formula, space group, method, largest thickness-shear coupling k² [%], "highest transverse thin-film piezoelectric coefficient e_31,f [C/m²]", "(e_31,f²/ε)_max [GPa]"
triclinic Sr₂B₅O₉(OH)·H₂O, #1, r2SCAN, 2.4, 0.32, 1.6
rhombohedral AsS₃Tl₃, #160, r²SCAN+rVV10 and r²SCAN, 5.3, 0.28, 0.37
InGaCr2O6, R3, r²SCAN+U and HSE06, 2.7, 0.65, 4.1
monoclinic AgSeTeY, #4, r²SCAN+rVV10 and r²SCAN, 2.4, 0.52, 1.8